First-principles data

At the r2SCAN+U shifted to the HSE06 gap level, T′-La438 shows a refractive index at 589 nm (E ⊥ c) of 2.54 and a refractive index along the c axis at 589 nm of 0.01.
According to r2SCAN shifted to the HSE06 gap, AgRuF7 [No. 14] has a refractive index at 42° from [001] at a wavelength of 589 nm of 1.76, a refractive index at 589 nm in a direction 20° from the a axis of 2.19 and an index of refraction along b at a wavelength of 589 nm of 2.54.
According to r2SCAN shifted to the HSE06 gap, K3Pb2PaO6 [No. 164] has a refractive index at 589 nm (E ⊥ c) of 2.11 and a refractive index along the c axis at 589 nm of 2.05.
At the r2SCAN+rVV10 shifted to the HSE06 gap level, K2ReCl5F [No. 107] shows a refractive index at 589 nm (E ⊥ c) of 1.87 and a refractive index along the c axis at 589 nm of 1.78.
At the r2SCAN+rVV10 shifted to the HSE06 gap level, digallium pentatelluride [No. 36] shows a refractive index for 589 nm light polarised parallel to the a-axis of 5.03, an index of refraction along b at a wavelength of 589 nm of 3.63 and a refractive index along the c axis at 589 nm of 4.91.
At the r2SCAN+rVV10 shifted to the HSE06 gap level, Ca2SbBr [C2/c] shows a refractive index at 589 nm in a direction 15° from the a axis of 2.88, an index of refraction along b at a wavelength of 589 nm of 3.01 and a refractive index at 49° from [001] at a wavelength of 589 nm of 3.35.
At the r2SCAN+rVV10 shifted to the HSE06 gap level, C10H18N2O3 [No. 4] shows a refractive index at 589 nm in a direction 5° from the a axis of 1.58, a refractive index approximately perpendicular to (001) at a wavelength of 589 nm of 1.59 and an index of refraction along b at a wavelength of 589 nm of 1.60.
According to r2SCAN shifted to the HSE06 gap, CaPdF4 [No. 140] has a refractive index at 589 nm (E ⊥ c) of 1.62 and a refractive index along the c axis at 589 nm of 1.69.
At the r2SCAN+rVV10 shifted to the HSE06 gap level, K2AcPuS4 [No. 10] shows a refractive index approximately perpendicular to (001) at a wavelength of 589 nm of 2.03, a refractive index at 589 nm in a direction 3° from the a axis of 2.19 and an index of refraction along b at a wavelength of 589 nm of 2.23.
According to r2SCAN+U shifted to the HSE06 gap, Mn2Am3Sb3O14 [No. 166] has a refractive index at 589 nm (E ⊥ c) of 2.30 and a refractive index along the c axis at 589 nm of 2.15.
At the r2SCAN shifted to the HSE06 gap level, SrLaCuGaO5 [Cc] shows a refractive index along a* (λ = 589 nm) of 1.91, a refractive index along the c axis at 589 nm of 2.13 and an index of refraction along b at a wavelength of 589 nm of 2.16.
According to r2SCAN+rVV10 shifted to the HSE06 gap, P2S7 [No. 2] has a refractive index at 22° from [001] at a wavelength of 589 nm of 2.37, a refractive index at 589 nm in a direction 20° from the a axis of 2.40 and an index of refraction at 589 nm along a principal axis tilted 21° from b of 2.78.
At the r2SCAN+U+rVV10 shifted to the HSE06 gap level, RbWBr6 [No. 15] shows a refractive index at 589 nm in a direction 9° from the a axis of 2.14, an index of refraction along b at a wavelength of 589 nm of 2.16 and a refractive index approximately perpendicular to (001) at a wavelength of 589 nm of 2.48.
According to r2SCAN+rVV10 shifted to the HSE06 gap, NaAc2US6 [No. 146] has a refractive index at 589 nm (E ⊥ c) of 2.40 and a refractive index along the c axis at 589 nm of 2.36.
According to r2SCAN shifted to the HSE06 gap, Li2MgHgF8 [Cmmm] has a refractive index for 589 nm light polarised parallel to the a-axis of 5.77, an index of refraction along b at a wavelength of 589 nm of 2.09 and a refractive index along the c axis at 589 nm of 2.66.
According to r2SCAN+rVV10 shifted to the HSE06 gap, Ba3GdScS6 [No. 167] has a refractive index at 589 nm (E ⊥ c) of 2.41 and a refractive index along the c axis at 589 nm of 2.59.
At the r2SCAN+rVV10 shifted to the HSE06 gap level, RbKAs2S4 [No. 5] shows an index of refraction along b at a wavelength of 589 nm of 2.04, a refractive index at 589 nm in a direction 12° from the a axis of 2.33 and a refractive index at 17° from [001] at a wavelength of 589 nm of 3.19.
According to r2SCAN shifted to the HSE06 gap, La2(HPO3)3·H2O [C2/c] has a refractive index at 589 nm normal to the ab plane of 1.66, an index of refraction along b at a wavelength of 589 nm of 1.67 and a refractive index for 589 nm light polarised parallel to the a-axis of 1.68.
At the r2SCAN+rVV10 shifted to the HSE06 gap level, LiIn4Cl5 [No. 87] shows a refractive index at 589 nm (E ⊥ c) of 2.58 and a refractive index along the c axis at 589 nm of 2.62.
At the r2SCAN+rVV10 shifted to the HSE06 gap level, NaH2SeI [No. 51] shows a refractive index for 589 nm light polarised parallel to the a-axis of 1.76, an index of refraction along b at a wavelength of 589 nm of 1.87 and a refractive index along the c axis at 589 nm of 1.98.
At the r2SCAN+U shifted to the HSE06 gap level, MgNb4VO12 [P1] shows a refractive index at 589 nm in a direction 32° from the a axis of 2.28, a refractive index at 39° from [001] at a wavelength of 589 nm of 2.29 and an index of refraction at 589 nm along a principal axis tilted 44° from b of 2.42.
According to r2SCAN shifted to the HSE06 gap, SrRh2(P2O7)2 [P-1] has an index of refraction at 589 nm along a principal axis tilted 52° from b of 1.82, a refractive index along the c axis at 589 nm of 1.87 and a refractive index at 589 nm in a direction 35° from the a axis of 1.90.
At the r2SCAN+U shifted to the HSE06 gap level, RaFe2AmO5 [No. 129] shows a refractive index at 589 nm (E ⊥ c) of 2.29 and a refractive index along the c axis at 589 nm of 2.25.
According to r2SCAN+rVV10 shifted to the HSE06 gap, C8H4N8 [No. 4] has a refractive index at 16° from [001] at a wavelength of 589 nm of 1.80, an index of refraction along b at a wavelength of 589 nm of 2.00 and a refractive index at 589 nm in a direction 30° from the a axis of 2.19.